First-principles data

Crystal  Symmetry  Case  Functional  Remark  Result
BaSbAs2  C2/m  -  mBEEF  -  density of states within about 0.4 eV of the Fermi level 0.066 states/eV per atom
AuAl(010) surface  Pnma  slab thickness = 7.0 Å  r2SCAN+SOC  -  work function 4.30 eV
half-Heusler TiIrAs  -  -  MACE-MPA-0 (machine-learned potential)  without LO-TO splitting  top optical phonon 227 cm-1
Mn2As (dimanganese arsenide)  F-43m  -  PBEsol+DMFT  -  calculated band gap 0.00 eV
Ag2ZnIn2S5(010) surface  Cm  slab thickness = 7.9 Å  DFT-PBEsol  -  ionization energy 5.58 eV
Hf3RuZn2  P4/mmm  -  DFT-PBEsol  -  bulk modulus 149 GPa
Sr8BiSb2AsBr4  Pm  -  hybrid DFT (HSE06)  -  energy of mixing from Sr4SbAsBr2 and Sr4BiSbBr2 in the P21/m structure 3.594 meV/atom
Ba4IrO6  R-3c  -  DFT-PBEsol  -  calculated widest gap near the Fermi level 1.420 eV; calculated gap between filled and empty levels 0.000 eV
ordered In0.375Ga0.125Al0.5Sb0.875As0.125  Pm  -  MACE-MPA-0 (machine-learned potential)  -  energy of formation -0.16 eV/atom
MnCN2 (manganese carbodiimide)  R-3m  arsenic on the nitrogen site (As(N)), 1/16 substitution  PBEsol+DMFT  -  largest lasting moment of a d shell in the paramagnet 4.792 μB; largest instantaneous moment of a d shell 4.814 μB
SrGaSi  I4_1md  neutral carbon at an interstitial site (C(i)), supercell size: 30 atoms, reference: pure elements  AM05  doubtful: it includes the strain energy of another functional's geometry  defect formation energy 2.08 eV
BaPd2Ge(11-20) surface  R-3m  slab thickness = 8.7 Å  DFT-PBEsol  -  work function 3.36 eV
TiAu9  C2/m  -  PBEsol+DMFT  -  largest lasting moment of a d shell in the paramagnet 0.314 μB; largest instantaneous moment of a d shell 1.685 μB; mass enhancement of the quasiparticles 1.151
Na2ZrCl6  R-3  sheet, 3 layers  r2SCAN+D3(BJ)-ATM  -  electron affinity 4.26 eV
InTeI  C2/m  neutral tellurium-on-iodine antisite defect (Te(I)), supercell size: 36 atoms, reference: pure elements  r2SCAN+D3(BJ)  -  defect formation energy 1.84 eV
ScZrIn(10-10) surface  P6_3/mmc  slab thickness = 4.3 Å  vdW-DF2  doubtful: the cells may differ in a second way, such as a distortion that only some of them made, so their differences needn't come from the stated change  density of states within about 0.2 eV of the Fermi level 1.819 states/eV per atom
Ni3Cu(110) surface  P4/mmm  slab thickness = 5.2 Å  DFT-PBEsol  -  surface energy 2.51 J/m2
NbPt3  Pmmn  -  r2SCAN+rVV10  -  density of states within about 0.4 eV of the Fermi level 0.562 states/eV per atom
Ti2Ta2Ru3Cu  R3m  neutral titanium monovacancy (V(Ti)) (next to 3 Cu and 5 Ru), supercell size: 32 atoms  DFT-PBEsol  -  density of states within about 0.4 eV of the Fermi level 0.549 states/eV per atom
lacunar spinel Mo4GaS8  F-43m  tungsten on the molybdenum site (W(Mo)), W doping level: 6.25%  HLE17  -  density of states within about 0.4 eV of the Fermi level 0.435 states/eV per atom; spin polarisation near the Fermi level -31.49 %; largest spin moment on one atom 0.330 μB
Co2Cu3Al2  C2/m  -  DFT-PBEsol  -  density of states within about 0.4 eV of the Fermi level 0.710 states/eV per atom
Cs2SrMnBr6  P-3m1  -  hybrid DFT (HSE06)  -  calculated widest gap near the Fermi level 4.477 eV; calculated gap between filled and empty levels 4.477 eV; largest spin moment on one atom 4.669 μB
Ba2CoB2O6  C2/m  -  PBEsol+U  not the ground state  net moment 0.27 μB/atom
ordered ZnTe0.75S0.25  P-43m  -  DFT-PBEsol  doubtful  static permittivity 11.4
TaNb2C2  R-3m  -  vdW-DF2  -  density of states within about 0.4 eV of the Fermi level 0.413 states/eV per atom
HfZr2S2Te4  Cm  -  rev-vdW-DF2  -  volume 27.8 Å³/atom
Cr2PdTe6  P-31m  -  DFT (r2SCAN)  doubtful: it includes the strain energy of another functional's geometry  energy of formation -0.34 eV/atom
Nb2Al3(100) surface  C2/m  slab thickness = 3.5 Å  PET-OMat-S (machine-learned potential)  -  surface energy 1.80 J/m2
NbFeGe  Pnma  (010) surface, 7.6 Å film  DFT-PBEsol  -  work function 4.61 eV
CrB2 (chromium diboride)  R-3m  (11-20) slab, slab thickness = 4.3 Å  DFT-PBEsol  -  density of states within about 0.2 eV of the Fermi level 0.572 states/eV per atom
MgCuP  P4/nmm  Si substituting for P, 6.25% Si  hybrid DFT (HSE06)  -  calculated widest gap near the Fermi level 0.465 eV; calculated gap between filled and empty levels 0.000 eV
In5AlAs3Sb3  P3m1  neutral indium-on-antimony antisite defect (In(Sb)) (site 2 of 3), supercell size: 36 atoms, reference: pure elements  DFT (r2SCAN)  -  defect formation energy 1.47 eV